Computed values

r2SCAN meta-GGA gives the recoil ejection of Cl from the surface of molybdenum (100) (clean starting surface, added chlorine coverage 20.2 nm⁻²) (chlorine at a depth of 2.27 Å from the slab's highest atom, attached through 1 Cl–Mo bond, recoiling perpendicularly outward, 0 K, 0.79 nm² cell) a Cl–Mo bond length to the surface before the recoil of 2.31 angstrom, a QTAIM charge of the kicked Cl atom prior to the kick of -0.51 e and an average QTAIM charge of the Mo atoms directly bonded to it before the impulse of 1.21 e.
r2SCAN meta-GGA predicts that the recoil ejection of H from the surface of hydroxylated m-HfO₂(-111) slab, 2.3 OH nm⁻² terminal and 2.3 OH nm⁻² bridging (primary knock-on atom H in the topmost position, 1 H–O bond to the slab, directed along the normal toward vacuum, 1.31 nm² cell, 0 K) has a H–O bond length to the surface before the recoil of 0.96 angstrom, a QTAIM charge of the kicked H atom prior to the kick of 0.62 e and an average QTAIM charge of the O atoms directly bonded to it before the impulse of -1.29 e.
HSE06 + one-dimensional multiphonon theory gives the H-Zr pair (Hᵢ–Zr_Si) in quartz (SiO₂) [P3₂21] (μ_tot(q = +1) = 0 μB, μ_tot(q = 0) = 1 μB) (remark: one charge is never the lowest (negative U); from an extrapolated curve; near or past the s-wave limit, so it only shows fast capture; depends on where the coupling is taken; such values missed their lab check badly, and real capture can be far faster) an electron capture cross-section σn at 300 K via direct multiphonon emission, defect charge q = +1 before capture of 4.2e-14 cm², an electron capture cross-section σn at 150 K via direct multiphonon emission, defect charge q = +1 before capture of 4.5e-14 cm², an electron capture cross-section σn at 450 K via direct multiphonon emission, defect charge q = +1 before capture of 4.8e-14 cm², a Cn (300 K, direct multiphonon capture, defect charge q = +1 before capture) of 7.1e-07 cm³/s and a thermal activation energy of σn near 300 K, electron capture at q = +1 of 0.01 eV.
LAK on r²SCAN geometries gives a metal with a share of the trapped electrons at an O vacancy (charge 0) in amorphous In-Zn oxide (In:Zn = 1:2) (remark: such values missed their lab check, which had only other elements; a learned potential made the glass; some sites may ionize in a larger cell; some sites aren't minima in HSE06; some sites include a lasting rearrangement of the glass) a mean absolute ¹¹⁵In NQCC (C_Q) for the 5 sites with 5 O in the first coordination shell of 152 MHz.